[HSE06 on r²SCAN geometries] amorphous InGaZnO₄ generated with a cooling rate of 3 K/ps, In atom (bonded to 5 O; 2.51 Å from the defect) at an O vacancy holding two H (charge 0; as two H on metals; the missing O was bonded to 1 In, 1 Ga and 2 Zn; nearest metals Ga at 1.9 Å, Zn at 2.2 Å, In at 2.4 Å, Zn at 2.5 Å and Ga at 3.5 Å) (remark: such values missed their lab check, which had only other elements; a learned potential made the glass): ¹¹⁵In quadrupolar coupling constant C_Q = -206 MHz